First-principles data

r²SCAN gives Au2In2Sb [No. 164] (-1% biaxial strain in the (0001) plane) a calculated energy band gap of 0.0 eV.